DFT results

A neutral germanium-on-nitrogen antisite defect (Ge$_{\mathrm{N}}$) (site 2 of 4) in Mg$_{2}$GeSiN$_{4}$ (Pc, #7) (supercell of 32 atoms) was studied in PBE, where its mean outward shift of the defect site's first shell of neighbours equals 0.362 Å and its largest shift of a host atom equals 0.618 Å.
Within r2SCAN+D3(BJ), a neutral tungsten vacancy defect (Vac$_{\mathrm{W}}$) in WMoS$_{4}$ (P$\bar{3}$m1, #164) (supercell of 48 atoms) is found to have a calculated gap between filled and empty levels of 0.000 eV.